wurtzite-stannite SnZnCu₂S₄ was studied in HSE06, where its net magnetic moment equals 0.00 μB/atom.
Ta₅Si₃O [P6₃/mcm, No. 193] was studied in r2SCAN, where its net magnetic moment equals 0.00 μB/atom.
Within r2SCAN, TaRbB₂O₆ [Pmn2₁, No. 31] is found to have a net magnetic moment of 0.00 μB/atom.
Within r2SCAN, ZnY₄Se₃ [I4/mmm, No. 139] is found to have a net magnetic moment of 0.00 μB/atom.
Within r2SCAN, La3BiTe2 [Cmmm] is found to have a net magnetic moment of 0.00 μB/atom.
Within r2SCAN, MgSeO₃ [Pnma, No. 62] is found to have a net magnetic moment of 0.00 μB/atom.
Sc₄Te₄Se [C2/m, No. 12] was studied in r2SCAN, where its net magnetic moment equals 0.00 μB/atom.
Within r2SCAN, NdTa2N4 [Cmcm] (remark: 4f moments left out) is found to have a net magnetic moment of 0.00 μB/atom.